Calculated properties

## Y(SeO₃)F (P2₁/m, No. 11)
DFT-r2SCAN results
vibrational Helmholtz free energy at 50 K: 60 meV per atom
vibrational Helmholtz free energy at 100 K: 57 meV per atom
vibrational Helmholtz free energy at 200 K: 44 meV per atom
vibrational Helmholtz free energy at 298 K: 22 meV per atom
vibrational Helmholtz free energy at 600 K: -80 meV per atom
vibrational Helmholtz free energy at 1000 K: -272 meV per atom

## rhombohedral HoOF
DFT-r2SCAN results
total (electronic + ionic) dielectric constant: 12.2

## KNd₂CuS₄ (Cmcm, No. 63)
DFT-r2SCAN results
remark: without LO-TO splitting
highest optical phonon frequency at Γ: 321 cm⁻¹

## Ti₄O₅ (I4/m, No. 87)
r2SCAN+U results
a-axis thermal pressure coefficient at 300 K: 3.7 MPa/K
temperature derivative of thermal pressure in the b direction at 300 K: 3.7 MPa/K
∂P_c/∂T at constant strain at 300 K: 3.4 MPa/K

## CdZn3S4 (P-43m)
DFT-r2SCAN results
average linear thermal expansion coefficient at 300 K: 6.9 10⁻⁶/K
mean α_L (300–1000 K): 7.7 10⁻⁶/K
direction-averaged linear thermal expansivity at 300 K from a full quasi-harmonic calculation: 7.1 10⁻⁶/K
mean Gruneisen coefficient γ(300 K): 0.83
thermal pressure slope α_V·K_T at 300 K: 1.5 MPa/K
zero-point volume expansion: 0.50 % of volume

## LiClO₄·3H₂O (P6₃mc, No. 186)
r2SCAN+rVV10 results
heat of formation: -0.94 eV atom⁻¹
experiment: formation enthalpy -1298 kJ/mol for LiClO4(H2O)3 (hexagonal)

## BaBPO5 (P3221), electrons
HSE06 with spin–orbit coupling results
S (900 K, doping 1e+18 cm⁻³): -543 uV/K
S (900 K, doping 1e+19 cm⁻³): -346 uV/K
S (900 K, doping 1e+20 cm⁻³): -162 uV/K

## NiAs-type PtSn (P63/mmc), at 300 K
DFT-r2SCAN results
remark: metallic, and in good metals electrons carry most of the heat; the lattice part leaves out scattering by electrons, so may be too high
electronic thermal conductivity from the Wiedemann–Franz law at 300 K: 96 W/m·K
phononic part of the thermal conductivity for heat flow along the crystallographic a axis: 4.0 W/m·K
b-axis lattice thermal conductivity: 4.0 W/m·K
lattice thermal conductivity along [001]: 4.5 W/m·K

## KCaBr₃ (Pnma, No. 62)
r2SCAN+rVV10 results
heat of formation: -2.20 eV atom⁻¹

## Cu₂MgSiSe₃S (Cm, No. 8), n-type conduction
HSE06 with spin–orbit coupling results
S (900 K, doping 1e+18 cm⁻³): -443 uV/K
S (900 K, doping 1e+19 cm⁻³): -252 uV/K
S (900 K, doping 1e+20 cm⁻³): -120 uV/K

## Sr₂Ag₂SbP (P-6m2, No. 187), calculated at 600 K
r2SCAN+rVV10 results
κ_ph: 0.78 W/m·K
k_L (no isotope scattering): 0.78 W/m·K
κ_lat (grain size 100 nm): 0.66 W/m·K
lattice thermal diffusivity: 0.49 mm²/s
volumetric heat capacity at constant volume: 1.61 MJ/(m³ K)
C_v-weighted anharmonic phonon linewidth as % of frequency: 7.1

## BaS₂ (C2/c, No. 15)
r2SCAN and r2SCAN+rVV10 results
highest polar longitudinal optical phonon frequency: 223 cm⁻¹

## PtSc₆O₁₂ (R-3, No. 148), calculated at 300 K
DFT-r2SCAN results
cubic anharmonic force as a percentage of the harmonic force at classical thermal displacements: 15
percent 4-phonon contribution to τ⁻¹ of heat-carrying phonons: 24
percentage of lattice thermal conductivity from wave-like tunnelling: 18

## LuScO3 (P63cm), at 300 K
DFT-r2SCAN results
median free path ℓ of the phonons that carry heat: 68 nm
median group speed of heat-conducting phonon modes: 3.0 km/s
median lifetime of the phonons responsible for heat conduction: 21 ps

## Sr₂Al₂GeO₇ (P2₁, No. 4)
DFT-r2SCAN results
maximum phonon frequency: 903 cm⁻¹
maximum ω_LO(Γ): 903 cm⁻¹
average phonon frequency: 397 cm⁻¹
first-moment Debye temperature: 762 K
largest phonon band gap: 65 cm⁻¹
zero-point vibrational energy (ZPVE): 73.9 meV per atom

## SbO(AsO₄) (P2₁2₁2₁, No. 19)
DFT-r2SCAN results
√⟨u²⟩ per Cartesian component for Sb at 298 K: 0.064 Å
√⟨u²⟩ per Cartesian component for As at 298 K: 0.071 Å
√⟨u²⟩ per Cartesian component for O at 298 K: 0.095 Å

## TaW₇ (Im-3m, No. 229)
DFT-r2SCAN results
mean α_L (1000 K): 4.5 10⁻⁶/K
mean α_L (1300 K): 4.5 10⁻⁶/K

## 18H-SiC
DFT-r2SCAN results
remark: signs depend on the cell's orientation
electro-optic coefficient r51: 0.28 pm/V
electro-optic coefficient r13: 0.26 pm/V
electro-optic coefficient r33: -0.11 pm/V
electro-optic coefficient r22: 0.00 pm/V

## Sr8PtSi2O14 (C2)
DFT-r2SCAN results
Si–O nearest-neighbor distance: 1.63 Å
Pt–O nearest-neighbor distance: 2.02 Å
Sr–O nearest-neighbor distance: 2.41 Å

## Ba₄Zr₃S₁₀ (I4/mmm, No. 139)
r2SCAN+rVV10 results
Zr–S nearest-neighbor distance: 2.50 Å
Ba–S nearest-neighbor distance: 3.09 Å

## LaAu₃Sc₄O₁₂ (Im-3, No. 204)
DFT-r2SCAN results
specific heat c_v at 298 K: 0.351 kJ/(kg K)

## WTeSe (C2/m, No. 12), calculated at 600 K
r2SCAN+rVV10 results
remark: metallic, and in good metals electrons carry most of the heat; the lattice part leaves out scattering by electrons, so may be too high
κ_ph: 4.6 W/m·K
k_L (no isotope scattering): 4.6 W/m·K
κ_lat (grain size 100 nm): 3.3 W/m·K
lattice thermal diffusivity: 2.7 mm²/s
volumetric heat capacity at constant volume: 1.71 MJ/(m³ K)
C_v-weighted anharmonic phonon linewidth as % of frequency: 1.4

## Rh₃InSnSe₂ (R-3m, No. 166)
HSE06 with spin–orbit coupling results
Seebeck coefficient S (undoped, DOS scattering, 300 K): 59 uV/K
Seebeck coefficient S (undoped, DOS scattering, 600 K): 82 uV/K
Seebeck coefficient S (undoped, DOS scattering, 900 K): 67 uV/K

## SrNbO₂N (Ima2, No. 46)
DFT-r2SCAN results
mean atomic volume: 13.4 Å³ per atom